Calculated properties

CdZnSeTe in Ima2 / DFT (PBE) / energy difference ΔE with respect to the Pmm2 ordered configuration: 1.806 meV per atom
HfSSe, two-dimensional (2D) nanosheet, in-plane strain: +0.8%, biaxial / DFT (PBEsol) / VBM depth below vacuum: 5.78 eV